DFT results

formula  system  theory  remark  result
CH2CO* → CH2C* + O* on Ir(100)  -  optB88-vdW//rev-vdW-DF2  not checked against measurements  energy change of the surface reaction, each species adsorbed on its own 0.21 eV
dissociation of adsorbed HCHO into adsorbed HCO and H on F-precovered Ru(0001) (11.8 F atoms per nm²)  1.02 nm² cell  optB88-vdW//rev-vdW-DF2  not checked against measurements  energy change of the surface reaction, each species adsorbed on its own 1.03 eV
the reaction cyclo[C(CH3)(SiH3)CHCHCHCH]* → cyclo[C(CH3)(SiH2)CHCHCHCH]* + H* on Si-terminated HfSi(210) (axes b < c < a)  -  RPBE//rev-vdW-DF2  not checked against measurements  energy change of the surface reaction, each species adsorbed on its own 0.41 eV
otherwise H-covered Ge(110)  reaction I* + H* → HI(g) (recombinative desorption) at two bonded surface atoms (Ge-I and Ge-H), 1.36 nm² cell  rev-vdW-DF2//r2SCAN+rVV10  not checked against measurements  reaction energy to the separated products 1.96 eV; surface reaction energy excluding product desorption 1.63 eV; desorption energy of the gaseous product 0.33 eV
GeSe (amorphous)  reaction Ge-Se + H2O → Ge-OH + H-Se of one molecule with one Ge-Se bond, at one 2.43 Å bond picked for a low transition state, with the attacked Ge bonded to 2 Se and 2 Ge, and the leaving Se to 2 Ge at an angle of 94° to the bond  PBE0-D3(BJ) on r2SCAN+rVV10 geometries  the same calculation in r2SCAN+rVV10 missed its lab check on reaction energies; a learned potential made the glass  net reaction energy E_rxn (reference: molecule in vacuum and empty glass matrix, negative values favorable) 0.42 eV
reaction Zr(CH3)I3* → ZrI3* + CH3* on Al-terminated D0₂₃-ZrAl3(110)  -  r2SCAN+rVV10//rev-vdW-DF2  this method puts whole depositions too far uphill  energy change of the surface reaction, each species adsorbed on its own 0.39 eV
CH3OH* + Cl* → CH3O* + HCl* on Mo(110) (8.9 Cl/nm² precoverage)  1.12 nm² cell  RPBE//rev-vdW-DF2  not checked against measurements; the layer rearranges into a higher form than its reference, and a lower one may exist  energy change of the surface reaction, each species adsorbed on its own 0.09 eV
Si46N32C26H28 model of a-SiCN:H at 21 at% H  reaction Si-N + HCl → Si-Cl + H-N of one molecule with one Si-N bond, at one 1.73 Å bond picked as typical, with the attacked Si bonded to 1 H, 2 N and 1 C, and the leaving N to 3 Si at angles of 123° and 126° to the bond  r2SCAN on r2SCAN+rVV10 geometries  the same calculation in r2SCAN+rVV10 missed its lab check on reaction energies; the glass is a bond-switching model; other bonds change too; this glass's gap and easiest reactions may be those of defects; the molecule splits at another bond first; the attacked bond doesn't fully break  net reaction energy E_rxn (reference: molecule in vacuum and empty glass matrix, negative values favorable) 2.62 eV
dissociation of adsorbed AlH(CH3)2Cl into Al(CH3)2Cl* and H* on Al-terminated Ni2Al3(10-11)  -  rev-vdW-DF2  this method puts whole depositions too far uphill  energy change of the surface reaction, each species adsorbed on its own -0.05 eV
dissociation of adsorbed MoF6 into MoF5* and F* on Si-terminated Mo5Si3(110)  -  r2SCAN+rVV10//rev-vdW-DF2  this method puts whole depositions too far uphill  energy change of the surface reaction, each species adsorbed on its own -1.17 eV
La2Hf2O7 (amorphous)  reaction Hf-O + NH3 → Hf-NH2 + H-O of one molecule with one Hf-O bond, at one 1.99 Å bond picked for a low product, with the attacked Hf bonded to 5 O, and the leaving O to 2 Hf and 2 La at angles of 95°, 124° and 127° to the bond  PBE0-D3(BJ) on r2SCAN+rVV10 geometries  the same calculation in r2SCAN+rVV10 missed its lab check on reaction energies; a learned potential made the glass; other bonds change too; the search is unsure in glasses with a metal; the attacked bond doesn't fully break  net reaction energy E_rxn (reference: molecule in vacuum and empty glass matrix, negative values favorable) -0.12 eV
the reaction (EtCp)* → cyclo[C(CHCH3)CHCHCHCH]* + H* on Al-terminated NiAl(100)  -  rev-vdW-DF2  not checked against measurements  energy change of the surface reaction, each species adsorbed on its own -0.29 eV
amorphous As2Se3  reaction As-As + HCl → As-Cl + H-As of one molecule with one As-As bond, at one 2.5 Å bond picked as typical, with the attacked As bonded to 2 Se and 1 As, and the leaving As to 2 Se and 1 As at angles of 89° and 101° to the bond  rev-vdW-DF2 on r2SCAN+rVV10 geometries  the same calculation in r2SCAN+rVV10 missed its lab check on reaction energies; a learned potential made the glass  net reaction energy E_rxn (reference: molecule in vacuum and empty glass matrix, negative values favorable) 0.23 eV
the reaction ZrF4* + Si* → ZrF3* + SiF* on Si-terminated ZrSi2(021) (axes c < a < b)  -  rev-vdW-DF2  this method puts whole depositions too far uphill  energy change of the surface reaction, each species adsorbed on its own -0.22 eV
CH2CCHC(CH)O* → CH2CCHCO* + CH* on Al/Ru-terminated RuAl(110)  -  RPBE//rev-vdW-DF2  not checked against measurements  energy change of the surface reaction, each species adsorbed on its own -0.36 eV
reaction Cu(CH3N(CH3)CH2C(CH3)O)* → Cu* + CH3N(CH3)CH2C(CH3)O* on Al/Cu-terminated θ-CuAl2(101)  -  rev-vdW-DF2  this method puts whole depositions too far uphill  energy change of the surface reaction, each species adsorbed on its own -0.26 eV
reaction Ir(C2H4)2(Cp)* + H* → Ir(C2H4)2* + CpH* on Si-terminated IrSi(011) (axes b < a < c)  -  rev-vdW-DF2  this method puts whole depositions too far uphill  energy change of the surface reaction, each species adsorbed on its own -1.66 eV
the reaction WOF4* → WOF3* + F* on Si-terminated tetragonal WSi2(112) precovered with 12.1 O per nm²  1.24 nm² cell  r2SCAN+rVV10//rev-vdW-DF2  this method puts whole depositions too far uphill; the surface itself rearranges; an adsorbed state may be short-lived; it may split as it lands; the layer rearranges into a higher form than its reference, and a lower one may exist; may include a further rebuilding of the surface  energy change of the surface reaction, each species adsorbed on its own -1.24 eV
(101) surface of α-cristobalite SiO2 with 4.9 Q³ silanols per nm²  reaction O-SiH2(NHtBu)* + HCOOH → O-SiH2(O2CH)* + tBuNH2 (co-reactant's ligand exchange; following O-H* + SiH2(NHtBu)2 → O-SiH2(NHtBu)* + tBuNH2; the grafted Si is bonded to one O of the surface), 1.63 nm² cell  HSE06-D3(BJ)//r2SCAN+rVV10 with a ωB97M-V cluster correction  not checked against measurements; the by-product is still bonded  pre-desorption reaction energy E_rxn (vs. separated reactants) -0.37 eV; desorption energy of the gas-phase product 0.38 eV
bond cleavage in adsorbed MoF5 yielding MoF4* + F* on the Mo/Si termination of tetragonal MoSi2(110)  -  rev-vdW-DF2  this method puts whole depositions too far uphill  energy change of the surface reaction, each species adsorbed on its own -0.61 eV
OC(O)CHCO(ads) → CHC(O)O(ads) + CO(ads) on Rh(100)  -  optB88-vdW//rev-vdW-DF2  not checked against measurements  energy change of the surface reaction, each species adsorbed on its own -0.42 eV
CpHf(N(CH3)2)(ads) → Hf(N(CH3)2)(ads) + Cp(ads) on the Hf/N-terminated (100) surface of HfN  -  optB88-vdW//rev-vdW-DF2  this method puts whole depositions too far uphill  energy change of the surface reaction, each species adsorbed on its own 1.26 eV
CH3N(CH2)NH* → CH3N(CH)NH* + H* on Pt(111)  -  r2SCAN+rVV10//rev-vdW-DF2  not checked against measurements  energy change of the surface reaction, each species adsorbed on its own -0.04 eV
amorphous MgSiO3  reaction Mg-O + HCl → Mg-Cl + H-O of one molecule with one Mg-O bond, at one 3.71 Å bond picked for a low transition state, with the attacked Mg bonded to 5 O, and the leaving O to 2 Si and 1 Mg at angles of 66°, 116° and 143° to the bond  PBE0-D3(BJ) on r2SCAN+rVV10 geometries  the same calculation in r2SCAN+rVV10 missed its lab check on reaction energies; a learned potential made the glass; other bonds change too; the search is unsure in glasses with a metal; the molecule falls apart with no barrier; the attacked bond doesn't fully break; counted from a lower form of the glass  net reaction energy E_rxn (reference: molecule in vacuum and empty glass matrix, negative values favorable) -0.86 eV